formula  space group  system  theory  remark  result
the gas-phase dissociative ionization e⁻ + GaH2(OH) → GaH(OH) + H⁺ + 2 e⁻  -  -  r2SCAN-D4//ωB97X-D3(BJ)  not checked against measurements  thermochemical threshold at 0 K 16.83 eV
initially bare MgO(100), after replacing 5.7 O per nm² by 2 Cl each  -  1.41 nm² cell  r2SCAN+rVV10  a rebuilt layer, which a real surface needn't reach; from a provisional projection  bond-averaged Cl-Mg ICOHP for added Cl atoms with Mg coordination number 3 -1.10 eV; average covalent bond order ICOBI between Cl and Mg for newly added Cl bonded to 3 Mg 0.14
dissociation of adsorbed cyclo[CCH(O)CH₂CHCHCH] into cyclo[CCH(O)CHCHCHCH]* and H* on Ru(101̄1)  -  -  rev-vdW-DF2  this method missed its lab check  activation energy from the adsorbed reactant 0.40 eV
gas-phase dissociative ionization e⁻ + SnH3(vinyl) → SnH2(vinyl)⁺ + H + 2 e⁻  -  -  r2SCAN-D4//ωB97X-D3(BJ)  not checked against measurements  thermochemical threshold at 0 K 10.15 eV
Si(001)-(2×1) surface covered with adsorbed hydrogen  -  band of the rock of SiH2 bonded to two Si (the lower in wavenumber of 2 such; one mode per cell) at the reacting site before the step H* + H* → H2(g) (with both atoms from the first of two neighbouring top atoms that aren't dimerised (SiH-H and SiH-H); each site atom also has an outer H), cell area 2.4 nm²  r2SCAN+rVV10  not checked against measurements; this method's intensities are noisy on Si and Ge, and weak ones by twofold or more; less sure, as it couples to atoms that were held  infrared intensity per cell for polarization perpendicular to the surface 0.0 km/mol
gas-phase reaction Mg(NEtMe)2 → Mg(NEtMe) + NEtMe  -  -  a collision-limit estimate on r2SCAN-D4//PBE0-D3(BJ)  not checked against measurements  maximum possible log10 k∞ at 200 °C, k∞ in s⁻¹ -9.3; maximum possible log10 k∞ at 300 °C, k∞ in s⁻¹ -4.2; maximum possible log10 k∞ at 400 °C, k∞ in s⁻¹ -0.6
Me2AlCl on bare Mo(110)  -  coverage 0.89 × 10¹⁴ cm⁻², molecular state  r2SCAN+rVV10  at best metastable, as a reacted form is lower in r2SCAN+rVV10; some Bader basins are ill defined  net charge of the adsorbed species by Bader partitioning -0.32 e
zincblende AlP  F4̄3m  aluminum monovacancy (V_Al), defect charge -3, carrier-phonon scattering not included  r2SCAN + T-matrix and Boltzmann transport  this method missed its lab check on dopants that give free carriers; the defect's scattering is probably a little low; the change in the bonds probably reaches beyond the atoms calculated; a lower structure may have been missed; this charge state may not be the stable one  threshold defect concentration (10% decrease in lattice thermal conductivity κ_lat, 300 K) 4.5e+18 per cm³; threshold defect concentration (50% decrease in lattice thermal conductivity κ_lat, 300 K) 6.4e+19 per cm³
rocksalt-structured Al₀.₇₅Sc₀.₂₅N with substitutional La at a cation fraction of 4.17%  -  stress-free, Al₃₄Sc₁₂La₂N₄₈ SQS supercell, one configuration  LDA  the same calculation in r2SCAN+rVV10 missed its lab check  ΔE relative to wurtzite 175.4 meV per formula unit
alpha-quartz SiO2  P3221  Cr on Si's site, charge 0, spin 1, about C2 symmetry, nucleus: Cr with 4 O at 1.74 Å, part of the defect and with the most spin  DD-PBE0 on HSE06 geometries  -  integrated spin magnetization in the atom's Voronoi volume 1.849 electrons
HfCl4 adsorbed on amorphous HfO2 with 6.7 OH per nm²  -  coverage 0.84 per nm², intact  RPA+rSE@PBEsol//r2SCAN+rVV10  not checked against measurements; one small patch, and a learned potential made the glass  adsorption energy, defined as E(adsorbate/surface) − E(surface) − E(free adsorbate) -2.87 eV
reaction dmap* → CH3N(CH3)CH2C(CH3)O* + H* on Ni-terminated δ-Ni2Si(100) (axes b < a < c)  -  dmap: 1-dimethylamino-2-propoxide  optB88-vdW//rev-vdW-DF2  not checked against measurements  reaction energy at infinite separation of the adsorbed species 0.61 eV
(112̄6) twin boundary in WC-type TaN  -  -  r²SCAN  -  largest cavity radius, center to nearest nucleus 2.05 Å
the gas-phase addition MoOF4 + HI → Mo(OH)F4I  -  -  ωB97M-V//ωB97X-D3(BJ)  not checked against measurements  enthalpy change from reactants to products at 298 K 79.3 kJ mol⁻¹; molar Gibbs energy change on reaction at 100 °C and a pressure of 1 bar 127.8 kJ mol⁻¹; molar Gibbs energy change on reaction at 200 °C and a pressure of 1 bar 141.2 kJ mol⁻¹; molar Gibbs energy change on reaction at 300 °C and a pressure of 1 bar 154.4 kJ mol⁻¹; molar Gibbs energy change on reaction at 400 °C and a pressure of 1 bar 167.5 kJ mol⁻¹
single F-for-O substitution in an amorphous InGaZnO₄ model obtained by cooling at 270 K ps⁻¹  -  O site originally coordinated by three Zn at 1.89, 1.95 and 2.10 Å and one In at 2.17 Å  DD-PBE0  a learned potential made the glass; not checked against measurements; one site in one model  O-vacancy filling reaction energy vs. ½F₂ (q_empty = 0, q_filled = +1, EF at CBM, favorable below zero) -3.46 eV; O-vacancy filling reaction energy vs. ½F₂ (q_empty = +2, q_filled = +1, EF at CBM, favorable below zero) -4.84 eV
homogeneous gas reaction AlH(CH₃)₂ + NH₂ → Al(CH₃)₂ + NH₃ (abstraction route)  -  -  CCSD(T)//ωB97X-D3(BJ)  the same calculation in ωB97M-V missed its lab check on activation energies; the saddle lies below the separated products  enthalpy of the doublet transition state relative to the separated reactants at 298 K -93.7 kJ mol⁻¹
gaseous InMe2(CF3)  -  name: dimethyl(trifluoromethyl)indium  ωB97X-D3(BJ)  -  zero point energy (ZPE) 2.295 eV
Ga-Zn-O in the amorphous phase (Ga:Zn at. ratio 1:1)  -  O atom (bonded to 1 Ga and 2 Zn; 2.78 Å from the defect) at an O vacancy (charge +2; the missing O was bonded to 1 Ga and 3 Zn; nearest metals Ga at 2.5 Å, Zn at 2.6 Å, Zn at 2.7 Å, Zn at 2.8 Å and Ga at 3.6 Å)  r²SCAN  not checked against measurements; a learned potential made the glass; includes a lasting rearrangement of the glass; without the cell's charged background, about 0.2 eV higher per unit of positive charge; with the core hole its sign may differ  initial-state O 1s core-level binding energy shift relative to the O average in the defect-free film 0.02 eV; initial-state contribution to the O 1s binding energy shift, referenced to the same atom with no defect present 0.66 eV
pair of neutral Mn and Cs atoms in vacuum  -  lowest state found, E(AB) − E(A) − E(B)  scalar-relativistic PBE0  not checked against measurements  interatomic potential at 0.7 Å 657.0 eV; interatomic potential at 0.8 Å 410.9 eV; interatomic potential at 0.9 Å 259.6 eV; interatomic potential at 1 Å 163.3 eV; interatomic potential at 1.1 Å 106.2 eV; interatomic potential at 1.2 Å 71.23 eV
NNN⁻ formation by electron attachment to gas-phase HN₃ with loss of a neutral hydrogen atom  -  parent molecule: hydrazoic acid  CCSD(T)//ωB97X-D3(BJ)  not checked against measurements  thermochemical threshold at 0 K 1.16 eV
clean tungsten (110) versus OH-terminated amorphous SiO₂ (4.1 OH/nm²)  -  initial uptake of tris(tert-butoxy)(hydroxy)silane with no inhibitor, at 10 Pa precursor  transition-state theory on rev-vdW-DF2//r2SCAN+rVV10 (no better than guessing on published processes)  this method missed its lab check on sticking probabilities; first steps on ideal surfaces, not a film's selectivity; one patch of a glass that a learned potential made; the limits are for a further step that takes 1 s or no time; the slab has a lower form; this approach missed its lab check on selectivity  lower limit of log10 r_uptake(W(110)) − log10 r_uptake(SiO₂) at 150 °C 0.0; lower limit of log10 r_uptake(W(110)) − log10 r_uptake(SiO₂) at 250 °C 5.5; lower limit of log10 r_uptake(W(110)) − log10 r_uptake(SiO₂) at 350 °C 5.8; upper bound on log10 of the uptake-rate ratio, W(110) to SiO₂, at 150 °C 5.4; upper bound on log10 of the uptake-rate ratio, W(110) to SiO₂, at 250 °C 7.8; upper bound on log10 of the uptake-rate ratio, W(110) to SiO₂, at 350 °C 7.7
reaction IrCp(CO)2(g) + 11/8 O2(g) → Ir(s) + 3/4 CpH(g) + 5/4 CO2(g) + 2 CO(g) + 1/4 H2O(g)  -  -  ωB97M-V with measured sublimation enthalpies  this method missed its lab check  reaction enthalpy at 298 K -5.21 eV
F⁻ attack on B(OH)₂–OSi(OH)₃ with B–O bond rupture in water (molecular model of borosilicate glass)  -  3 extra explicit H2O, [etchant] = 1 M, associative alternative to the lowest pathway found  r2SCAN-D4/SMD//B3LYP-D4  this method missed its lab check  activation free energy at 25 °C (largest rise from the reactants or any earlier minimum) 69.8 kJ mol⁻¹
Ru(0001) surface covered by disordered RuO₂ with 3.8 OH/nm² (Ru native-oxide model)  -  WF6 adsorbed, 1.57 nm² supercell  rev-vdW-DF2//r2SCAN+rVV10  not checked against measurements; includes a rearrangement of the surface; its electronic state is in doubt; one patch of a glass that a learned potential made  molecular adsorption energy, E(surface + molecule) − E(surface) − E(molecule) -0.82 eV